First-principles data

With SevenNet-0 (machine-learned potential), we obtain for Pb2Sn2TeS3 in P4/mmm (remark: doubtful: the cell and its end members may not have kept one structure) an energy of mixing from PbSnS2 and PbSnTe2 in the P4/mmm structure of 71.59 meV/atom.